Simulation summary

amorphous SiO2 network, reaction Si-O + NH3 → Si-NH2 + H-O of one molecule with one Si-O bond, at one 1.65 Å bond picked for a low transition state and for a low product, with the attacked Si bonded to 4 O, and the leaving O to 2 Si at an angle of 157° to the bond; r2SCAN+rVV10 (remark: barely checked against measurements; a learned potential made the glass; probably about 0.2 eV too low, to judge by coupled cluster on molecules); energy of the transition state with respect to the separated reactants (free molecule and glass): 0.21 eV; reaction barrier measured from the molecule's most stable state beside the bond: 0.53 eV
W (110), bare, reaction [C5H14NSi]* + Ta(NtBu)(NMe2)3 → NMe2* + [C5H14NSi]Ta(NtBu)(NMe2)2* (Ta(NtBu)(NMe2)3 = (tert-butylimido)tris(dimethylamido)tantalum) at a full inhibitor layer of (dimethylamino)trimethylsilane (bound by SiMe3(NMe2) → SiC5H14N* + ½ H2; 2.0 per nm²), 1.48 nm² cell; r2SCAN+rVV10 (remark: not checked against measurements; from a constrained structure, not a true saddle); apparent barrier (transition state vs. separated reactants): 1.96 eV; ETS − EIS, with the adsorbed state as initial state (IS): 2.69 eV
amorphous Al2O3 with 7.2 OH per nm², reaction [C6H13S]* + MoCl5 → Cl* + [C6H13S]MoCl4 at a full inhibitor layer of hexanethiol (bound by HexSH + OH* → C6H13S* + H2O; 4.5 per nm²), 1.11 nm² cell; r2SCAN+rVV10 (remark: not checked against measurements; from a constrained structure, not a true saddle; one patch of a glass that a learned potential made; the slab has a lower form; the top may be a constrained point on the way into the layer); apparent barrier (transition state vs. separated reactants): 0.16 eV
Ru (0001), bare, reaction [C6H5N]H* + Hf(OtBu)4 → [C6H5N]Hf(OtBu)3* + tBuOH (Hf(OtBu)4 = tetrakis(tert-butoxo)hafnium) at a full inhibitor layer of aniline (bound by aniline → C6H6N* + ½ H2; 1.9 per nm²), 1.57 nm² cell; rev-vdW-DF2//r2SCAN+rVV10 (remark: not checked against measurements); apparent barrier (transition state vs. separated reactants): -0.28 eV; ETS − EIS, with the adsorbed state as initial state (IS): 0.64 eV; final-state energy with products adsorbed, relative to reactants at infinite separation: -0.79 eV; net reaction energy with reactants and products at infinite separation: -0.15 eV
amorphous Si3N4 with 4.3×10¹⁴ cm⁻² NH2 and 4.3×10¹⁴ cm⁻² NH, reaction [C4H7O2]* + Mo(CO)6 → [C4H7O2]Mo(CO)5* + CO at a full inhibitor layer of butanoic acid (bound by nPrCOOH + NH2* → C4H7O2* + NH3; 4.3 per nm²), 1.16 nm² cell; r2SCAN+rVV10 (remark: not checked against measurements; its edge-sharing tetrahedra may be unusually reactive; one patch of a glass that a learned potential made; the slab has a lower form); apparent barrier (transition state vs. separated reactants): 0.88 eV; ETS − EIS, with the adsorbed state as initial state (IS): 1.39 eV; final-state energy with products adsorbed, relative to reactants at infinite separation: 0.34 eV; net reaction energy with reactants and products at infinite separation: 0.36 eV